First-principles data

Within LAK on r²SCAN geometries, an O atom (bonded to 2 Ga and 2 Zn; 2.59 Å from the defect) at an O vacancy (charge +2; the missing O was bonded to 2 Ga and 1 Zn; nearest metals Ga at 1.8 Å, Zn at 2.5 Å, Ga at 2.6 Å, Ga at 2.7 Å and Ga at 3.4 Å) in amorphous Ga-Zn oxide (Ga:Zn = 1:1) (remark: such values missed their lab check; a learned potential made the glass; includes a lasting rearrangement of the glass) is found to have an electric quadrupole coupling constant C_Q of the O-17 nucleus of -3.94 MHz.

Within rev-vdW-DF2 with HSE06 band edges, S-site H (H_S) in ordered ZnSe0.25S0.75 (space group P-43m) (ordered compound, μ_i set to the pure elements) (remark: not checked against measurements) is found to have a defect formation enthalpy with the Fermi energy at midgap of 3.00 eV and an equilibrium charge state for a mid-gap Fermi level of 1 e.

Within r²SCAN on r²SCAN+rVV10 geometries, a surface Zr atom (bonded to 6 O and H; 1.6 Å below the adsorbate-free surface's top heavy atom) beside intact adsorbed SiHMe3 on OH-terminated m-ZrO2(-111) (4.5 bridging OH nm⁻²) (0.75 nm⁻² coverage) is found to have a ground-state Bader charge of Zr of 2.61 e and an atoms-in-molecules (AIM) charge on Zr with the core vacancy present and its charge counted of 2.67 e.

A Ga atom (bonded to 4 O; 3.85 Å from the defect) at an O vacancy with one H 4.3 Å away (charge -1; as H on metal; the missing O was bonded to 2 In and 2 Zn; the metals nearest to the vacant site are In at 1.7 Å, Zn at 1.9 Å, Zn at 2.0 Å, Zn at 2.6 Å and Zn at 3.3 Å) in amorphous indium gallium zinc oxide with an atomic ratio of In:Ga:Zn = 1:1:2 was studied in HSE06 on r²SCAN geometries (remark: such values missed their lab check; a learned potential made the glass; it may ionize in a larger cell; metals trap two of the electrons, and in HSE06 such forms are almost never as stable as charge +1; includes a lasting rearrangement of the glass), where its C_Q (e²qQ/h) of ⁷¹Ga equals 22.8 MHz.

Within r2SCAN, substitutionally Si-doped InAlP2 (P-4m2, 3.12% of P sites, 6.8×10²⁰ cm⁻³) (neutral dopants arranged periodically in an ordered alloy, fixed undoped r2SCAN cell, without spin-orbit interaction) (remark: not checked against measurements; its carriers are neither clearly free nor bound) is found to have a dopant-induced CB edge shift (host-core reference) of 0.020 eV, a Bloch spectral weight of the CB edge of 99 %, a proportion of the CBM wavefunction residing on Si of 0.7 % and a conduction band edge spin splitting (minority minus majority) of 0.013 eV.

Within r²SCAN+rVV10, the reaction Si-N + H2 → Si-H + H-N of one molecule with one Si-N bond in amorphous phase of Si4O5N2 (at one 1.84 Å bond picked for a low transition state and for a low product, with the attacked Si bonded to 3 O and 1 N, and the leaving N to 3 Si at angles of 110° and 142° to the bond, with the molecule beside it, before it reacts) (remark: a learned potential made the glass) is found to have a distance of the departing nitrogen atom from the attacked silicon atom of 1.86 Å, an internuclear distance r between the target silicon and the molecule's hydrogen atom that attacks it of 2.55 Å, a distance between the attacking H of the molecule and the transferred H of 0.74 Å and a r(leaving N···transferred H) of 2.41 Å.

A C atom (bonded to 2 H, N and C; one of 2 alike) of intact adsorbed trimethyl(pyrrolidino)silane on hydroxylated anatase TiO2 (001) facet with 4.7 singly coordinated OH groups per nm² (0.78 nm⁻² coverage) was studied in r²SCAN+rVV10 (remark: the real surface's full reconstruction is left out; at best metastable, as a reacted form is lower), where its C-H bond distance equals 1.09 Å, its C-N bond distance equals 1.51 Å, its bond distance R(C–C) equals 1.52 Å and its Δz above the uppermost heavy atom of the adsorbate-free surface equals 1.1 Å.

Within rev-vdW-DF2, an ordered monolayer of the carboxylic acid C5H10O2 (R-COOH → RCOO* + ½ H2, R = butyl) on bare β-Mo2N(001) (5.54 molecules per nm², 1 per cell) (remark: r2SCAN+rVV10's magnetism here may be an artefact) is found to have a no. of gauche bonds in tails of 0 per cell, a number of adsorbate–surface bonds averaged over the molecules of 2 per molecule and a mean bond length between adsorbate O and surface Mo of 2.10 Å.

wurtzite-structure GaN containing 16.7 at.% strontium and 16.7 at.% tin relative to total cations (no applied stress, one SQS realization with cell contents Ga32Sr8Sn8N48) was studied in r²SCAN+rVV10, where its average AIM (Bader) charge of Ga equals 1.63 e, its average AIM (Bader) charge of Sr equals 1.45 e, its average AIM (Bader) charge of Sn equals 1.98 e and its average AIM (Bader) charge of N equals -1.66 e.

A defect pair of Hf-site Mg and Hf-site La (Mg_Hf–La_Hf) in ordered Hf0.5Zr0.5O2 (space group Pc) (polar orthorhombic phase, Hf and Zr in alternate (001) planes, charge 0, spin 1/2, about C1 symmetry, nucleus: Hf with 8 O at 2.04 to 2.58 Å, 2.58 Å from the atom with the most spin) was studied in r²SCAN on HSE06 geometries (remark: a lower, rearranged state exists; the isotropic part lacks core polarization), where its isotropic component of the ¹⁷⁷Hf hyperfine tensor equals -9.89 MHz and its ¹⁷⁷Hf anisotropic hyperfine parameter b (A∥ = a + 2b) equals -0.44 MHz.

Within optB88-vdW//rev-vdW-DF2, the reaction CH3OH* → CH3O* + H* on Ir(111) precovered with 1.9 hfac per nm² (1.61 nm² cell, hfac: hexafluoroacetylacetonate) (remark: the same calculation in rev-vdW-DF2 missed its lab check on clean surfaces' barriers; the barrier may be too high, as the path starts above the reactants' lowest state) is found to have an E_a from the adsorbed reactant of 1.10 eV and a reverse activation energy relative to the separately adsorbed products of 0.74 eV.

Within LDA on r²SCAN+rVV10 geometries, a ferroelectric Pca2_1 Hf0.5Zr0.5O2(001) film sandwiched between N-terminated TiN(111) electrodes under short-circuit conditions (8 cation planes thick, ordered alloy, rock-salt TiN strained to fit the film, abrupt single-domain model, polarization counted from cubic fluorite, with 1 O added for each outermost cation at its top interface, polarized toward the top interface) (remark: not checked against measurements; an electrode reconstructed) is found to have a normal component of the electric field within the film (negative if directed against the polarisation) of 0.9 MV/cm.